Task: estimate the r²SCAN on HSE06 geometries result for a substitutional osmium impurity at the germanium site in argutite (germanium oxide) (charge 0, spin 1, about D2h symmetry).
Answer: sum of Ge atomic spin populations 0.01 electrons, sum of O atomic spin populations 0.60 electrons and sum of Os atomic spin populations 1.39 electrons